First-principles data

[RPBE ΔSCF on r²SCAN+rVV10 geometries] pristine ruthenium (0001) substrate, surface Ru atom (bonded to 9 Ru, and to 2 C of the adsorbate; 0.1 Å above the adsorbate-free surface's top heavy atom; one of 2 alike) beside intact adsorbed (benzene)(1,3-cyclohexadiene)ruthenium, surface concentration Γ = 0.99 nm⁻² (remark: its lab check passed, but had no case like this; partly dissociated, with a bond stretched by over 18%): Ru 3d5/2 core-level binding energy relative to EF (calibrated against one experimental peak) = 279.74 eV, ΔBE(Ru 3d5/2) vs. the substrate peak = -0.26 eV